We ran HSE06 on substitutional Ca on the Ba site (Ca_Ba) in tetragonal perovskite BTO (remark: the perfect host is probably unstable at 0 K) and found that its shortest Ca–O bond length, q = +2 is 2.39 Å, its distance of the Ca atom from the lattice site, charge +2 is 0.42 Å, its shortest Ca–O bond length, q = 0 is 2.43 Å and its distance of the Ca atom from the lattice site, charge 0 is 0.41 Å.